Calculated properties

gaseous InCl3(PH3), name: trichloro(phosphine)indium
functional: ωB97X-D3(BJ)
Hirshfeld charge q(In): 0.50 e
Hirshfeld charge on each Cl atom: -0.28 e
Hirshfeld charge of the phosphine ligand: 0.33 e

gaseous InH2(OEt)⁻, doublet, anion of: ethoxodihydridoindium
functional: ωB97X-D3(BJ)
Hirshfeld charge q(In): -0.03 e
Hirshfeld charge of each terminal hydrogen attached directly to the central indium: -0.22 e
Hirshfeld charge of the OEt ligand: -0.53 e
unpaired spin population on indium from Hirshfeld analysis: 0.78
minimum Hirshfeld N_α − N_β for one terminal H on the central In: 0.07
highest Hirshfeld spin population ρ_spin of an individual monatomic H ligand on the central In: 0.08

gaseous InH2(NMe2)⁻, doublet, anion of: (dimethylamido)dihydridoindium
functional: ωB97X-D3(BJ)
Hirshfeld charge q(In): -0.06 e
Hirshfeld charge of each terminal hydrogen attached directly to the central indium: -0.22 e
Hirshfeld charge on the NMe2 ligand: -0.50 e
unpaired spin population on indium from Hirshfeld analysis: 0.75
Hirshfeld spin population ρ_spin of each single-atom H substituent on the central In: 0.07
Hirshfeld spin pop. on NMe2: 0.12

gaseous InH3(PMe3)⁻, doublet, in loosely held pieces, anion of: trihydrido(trimethylphosphine)indium
functional: ωB97X-D3(BJ)
remark: the ion is at best metastable
Hirshfeld charge q(In): -0.22 e
unpaired spin population on indium from Hirshfeld analysis: 0.81

gaseous InMeI2⁺, doublet, cation of: diiodo(methyl)indium
functional: ωB97X-D3(BJ)
Hirshfeld charge q(In): 0.66 e
Hirshfeld charge of the methyl ligand: 0.04 e
Hirshfeld charge on each I atom: 0.15 e
unpaired spin population on indium from Hirshfeld analysis: 0.01
Hirshfeld spin population on the methyl ligand: 0.00
Hirshfeld ρ_s per I atom: 0.50

gaseous In(SiH3)3, name: tris(silyl)indium
functional: ωB97X-D3(BJ)
Hirshfeld charge q(In): 0.32 e
Hirshfeld charge on each silyl ligand: -0.11 e

gaseous InMe3(C2H4), name: (ethylene)trimethylindium
functional: ωB97X-D3(BJ)
Hirshfeld charge q(In): 0.51 e
stockholder (Hirshfeld) charge on each methyl ligand: -0.22 e
Hirshfeld fragment charge q(C2H4): 0.15 e

gaseous InF3(py)⁻, doublet, anion of: trifluoro(pyridine)indium
functional: ωB97X-D3(BJ)
Hirshfeld charge q(In): 0.72 e
Hirshfeld charge on each F atom: -0.42 e
Hirshfeld charge on the pyridine ligand: -0.46 e
unpaired spin population on indium from Hirshfeld analysis: 0.02
Hirshfeld ρ_s per F atom: 0.00
Hirshfeld spin population on the pyridine ligand: 0.98

gaseous InCl3(py)⁻, doublet, anion of: trichloro(pyridine)indium
functional: ωB97X-D3(BJ)
Hirshfeld charge q(In): 0.55 e
Hirshfeld charge on each Cl atom: -0.35 e
Hirshfeld charge on the pyridine ligand: -0.48 e
unpaired spin population on indium from Hirshfeld analysis: 0.02
Hirshfeld ρ_s per Cl atom: 0.00
Hirshfeld spin population on the pyridine ligand: 0.98

gaseous InMe2(CH2tBu)⁺, doublet, cation of: dimethyl(neopentyl)indium
functional: ωB97X-D3(BJ)
Hirshfeld charge q(In): 0.73 e
stockholder (Hirshfeld) charge on each methyl ligand: -0.04 e
Hirshfeld charge on the neopentyl ligand: 0.35 e
unpaired spin population on indium from Hirshfeld analysis: 0.14
Hirshfeld spin population ρ_spin of each coordinated methyl group: 0.05
Hirshfeld spin population on the neopentyl ligand: 0.77

gaseous InEt3⁺, doublet, cation of: triethylindium
functional: ωB97X-D3(BJ)
Hirshfeld charge q(In): 0.73 e
least positive Hirshfeld charge on one ethyl ligand: 0.01 e
most positive Hirshfeld charge on one ethyl ligand: 0.26 e
unpaired spin population on indium from Hirshfeld analysis: 0.14
lowest Hirshfeld spin population on one ethyl ligand: 0.05
highest Hirshfeld spin population on one ethyl ligand: 0.78

gaseous InF3(thf), name: trifluoro(tetrahydrofuran)indium
functional: ωB97X-D3(BJ)
Hirshfeld charge q(In): 0.79 e
Hirshfeld charge on each F atom: -0.36 e
Hirshfeld charge on the tetrahydrofuran ligand: 0.29 e

gaseous In(O)Me, name: methyloxoindium
functional: ωB97X-D3(BJ)
Hirshfeld charge q(In): 0.67 e
Hirshfeld charge q(O): -0.57 e
Hirshfeld charge of the methyl ligand: -0.09 e

gaseous InMe(nBu)⁺, singlet, cation of: butyl(methyl)indium
functional: ωB97X-D3(BJ)
Hirshfeld charge q(In): 0.82 e
Hirshfeld charge of the methyl ligand: -0.01 e
Hirshfeld charge on the butyl ligand: 0.18 e

gaseous InH3(NH3)⁻, doublet, in loosely held pieces, anion of: amminetrihydridoindium
functional: ωB97X-D3(BJ)
Hirshfeld charge q(In): -0.25 e
unpaired spin population on indium from Hirshfeld analysis: 0.83

gaseous InHEt2, name: diethylhydridoindium
functional: ωB97X-D3(BJ)
Hirshfeld charge q(In): 0.52 e
Hirshfeld partial charge on the terminal hydrogen bound to the central indium: -0.17 e
stockholder (Hirshfeld) charge on each ethyl ligand: -0.18 e

gaseous InMe3(CO)⁺, doublet, cation of: carbonyltrimethylindium
functional: ωB97X-D3(BJ)
Hirshfeld charge q(In): 0.69 e
lowest net Hirshfeld charge of an individual CH₃ ligand: -0.04 e
most positive Hirshfeld partial charge among the CH3 ligands: 0.21 e
q_Hirshfeld(CO): 0.18 e
unpaired spin population on indium from Hirshfeld analysis: 0.13
minimum Hirshfeld spin population on a single methyl ligand: 0.04

gaseous In(SiH3)2⁺, singlet, cation of: bis(silyl)indium
functional: ωB97X-D3(BJ)
Hirshfeld charge q(In): 0.68 e
Hirshfeld charge on each silyl ligand: 0.16 e

gaseous InH2Me⁻, doublet, anion of: dihydrido(methyl)indium
functional: ωB97X-D3(BJ)
Hirshfeld charge q(In): -0.15 e
Hirshfeld charge of each terminal hydrogen attached directly to the central indium: -0.24 e
Hirshfeld charge of the methyl ligand: -0.37 e
unpaired spin population on indium from Hirshfeld analysis: 0.81
Hirshfeld spin population ρ_spin of each single-atom H substituent on the central In: 0.05
Hirshfeld spin population on the methyl ligand: 0.09

gaseous InMe2(OMe)⁻, doublet, anion of: methoxodimethylindium
functional: ωB97X-D3(BJ)
Hirshfeld charge q(In): 0.18 e
lowest net Hirshfeld charge of an individual CH₃ ligand: -0.34 e
most positive Hirshfeld partial charge among the CH3 ligands: -0.33 e
charge on the MeO ligand from Hirshfeld population analysis: -0.51 e
unpaired spin population on indium from Hirshfeld analysis: 0.72
Hirshfeld spin population ρ_spin of each coordinated methyl group: 0.11

gaseous InMeF2⁺, doublet, cation of: difluoro(methyl)indium
functional: ωB97X-D3(BJ)
Hirshfeld charge q(In): 1.13 e
Hirshfeld charge of the methyl ligand: 0.34 e
Hirshfeld charge on each F atom: -0.24 e
unpaired spin population on indium from Hirshfeld analysis: 0.16
Hirshfeld spin population on the methyl ligand: 0.70
Hirshfeld ρ_s per F atom: 0.07

gaseous InMe(NH2), name: amido(methyl)indium
functional: ωB97X-D3(BJ)
Hirshfeld charge q(In): 0.42 e
Hirshfeld charge of the methyl ligand: -0.17 e
Hirshfeld charge of the amido ligand: -0.25 e
unpaired spin population on indium from Hirshfeld analysis: 0.72
Hirshfeld spin population on the methyl ligand: 0.20
spin population of the amido fragment from Hirshfeld analysis: 0.08

gaseous In(OMe)3, name: trimethoxoindium
functional: ωB97X-D3(BJ)
Hirshfeld charge q(In): 0.81 e
net charge of each methoxo ligand from Hirshfeld analysis: -0.27 e

gaseous InBr⁻, doublet, anion of: indium monobromide
functional: ωB97X-D3(BJ)
Hirshfeld charge q(In): -0.47 e
Hirshfeld charge q(Br): -0.54 e
unpaired spin population on indium from Hirshfeld analysis: 0.95
unpaired spin population on bromine from Hirshfeld analysis: 0.05

gaseous InBr3(py)⁺, doublet, cation of: tribromo(pyridine)indium
functional: ωB97X-D3(BJ)
Hirshfeld charge q(In): 0.57 e
least positive bromine partial atomic charge (Hirshfeld): -0.11 e
highest Hirshfeld charge on any Br atom: 0.04 e
Hirshfeld charge on the pyridine ligand: 0.45 e
unpaired spin population on indium from Hirshfeld analysis: 0.01
min. Hirshfeld spin on one Br atom: 0.00

gaseous In(allyl)Me2⁻, doublet, rearranged, anion of: (allyl)dimethylindium
functional: ωB97X-D3(BJ)
Hirshfeld charge q(In): 0.13 e
unpaired spin population on indium from Hirshfeld analysis: 0.72

gaseous InMe(NH2)2⁺, doublet, cation of: diamido(methyl)indium
functional: ωB97X-D3(BJ)
remark: a structure keeps a stray imaginary mode
Hirshfeld charge q(In): 0.82 e
Hirshfeld charge of the methyl ligand: -0.01 e
minimum Hirshfeld fragment charge q(NH₂) of one amido ligand: -0.11 e
max. Hirshfeld charge per NH2 ligand: 0.30 e
unpaired spin population on indium from Hirshfeld analysis: 0.02
Hirshfeld spin population on the methyl ligand: 0.00

gaseous InHMe2⁻, doublet, anion of: hydridodimethylindium
functional: ωB97X-D3(BJ)
Hirshfeld charge q(In): -0.02 e
Hirshfeld partial charge on the terminal hydrogen bound to the central indium: -0.24 e
stockholder (Hirshfeld) charge on each methyl ligand: -0.37 e
unpaired spin population on indium from Hirshfeld analysis: 0.77
net Hirshfeld spin population at the lone H ligand of the central In: 0.06
Hirshfeld spin population ρ_spin of each coordinated methyl group: 0.09

gaseous InF(NH2)⁻, singlet, anion of: amidofluoroindium
functional: ωB97X-D3(BJ)
Hirshfeld charge q(In): -0.07 e
Hirshfeld charge q(F): -0.51 e
Hirshfeld charge of the amido ligand: -0.43 e

gaseous InHF, name: fluorohydridoindium
functional: ωB97X-D3(BJ)
Hirshfeld charge q(In): 0.49 e
Hirshfeld charge q(H): -0.10 e
Hirshfeld charge q(F): -0.39 e
unpaired spin population on indium from Hirshfeld analysis: 0.71
unpaired spin population on hydrogen from Hirshfeld analysis: 0.22
unpaired spin population on fluorine from Hirshfeld analysis: 0.07

gaseous InCpCl2⁻, doublet, rearranged, anion of: dichloro(cyclopentadienyl)indium
functional: ωB97X-D3(BJ)
Hirshfeld charge q(In): 0.34 e
Hirshfeld charge on each Cl atom: -0.42 e
unpaired spin population on indium from Hirshfeld analysis: 0.66
Hirshfeld ρ_s per Cl atom: 0.09

gaseous InF(NH2)2⁺, doublet, cation of: diamidofluoroindium
functional: ωB97X-D3(BJ)
Hirshfeld charge q(In): 0.98 e
Hirshfeld charge q(F): -0.29 e
minimum Hirshfeld fragment charge q(NH₂) of one amido ligand: -0.04 e
max. Hirshfeld charge per NH2 ligand: 0.36 e
unpaired spin population on indium from Hirshfeld analysis: 0.03
unpaired spin population on fluorine from Hirshfeld analysis: 0.00